Calculated properties

Calculations on neutral iron on the nickel site in rhombohedral NiFe (R-3m, No. 166) (32 atoms/cell) with r²SCAN yield a density of states within about 0.4 eV of the Fermi energy of 0.866 states/eV per atom, an electron spin polarization in an energy window around E_F of -70.01 %, a total spin moment per cell of 58.72 Bohr magnetons and a largest on-site spin moment of 2.916 Bohr magnetons. With GGA-PBEsol, we obtain for a neutral Li vacancy in Li (Im-3m) (54-atom cell) a density of states within about 0.4 eV of the Fermi energy of 0.486 states/eV per atom.